Computed values

crystal	case	functional	ε$_{HOMO}$(R = 0.4 Å) [eV]	ε$_{HOMO}$(R = 0.45 Å) [eV]	ε$_{HOMO}$(R = 0.5 Å) [eV]	ε$_{HOMO}$(R = 0.6 Å) [eV]	ε$_{HOMO}$(R = 0.7 Å) [eV]	ε$_{HOMO}$(R = 0.8 Å) [eV]
pair of neutral B and Rb atoms in vacuum	best candidate found for the electronic ground state	scalar-relativistic r²SCAN	-3.03	-3.05	-3.04	-2.86	-3.82	-4.31